clean α-Al2O3(0001) surface, surface Al atom (bonded to 3 O, and to F of the adsorbate; 0.3 Å above the adsorbate-free surface's top heavy atom; one of 2 alike) beside the adsorbed product of the step MoF6 → MoF5* + F*, coverage = 0.73/nm2 | HSE06 ΔSCF on r2SCAN+rVV10 geometries (remark: its lab check passed, but had no case like this; its calibration, in a metal, may not carry over; the product may have lower forms) | Al 2p3/2 binding energy (referenced to the vacuum level of the adsorbate-free surface, calibrated to one measured line) 79.12 eV